DFT results

At the MACE-MPA-0 (machine-learned potential) level, the In_Al defect in orthorhombic TiCuAl (#74) (sublattice concentration 1/12) shows a substitution energy E_sub of 1.11 eV.

At the r2SCAN+rVV10 level, a sheet of SrGe2P2 (R-3m) (2 layers) shows a cleavage energy E_cl of 0.80 J/m^2.

At the vdW-DF level, I substituting for S (site 1 of 7) in Hf3ZrS7Se (P3m1) (1 in 28) (remark: doubtful: it includes the strain energy of another functional's geometry) shows a substitution energy E_sub of 0.91 eV.

According to HSE06+D3, monoclinic SnWMoS₆ (#8) has an avg. interlayer spacing of 6.234 Å.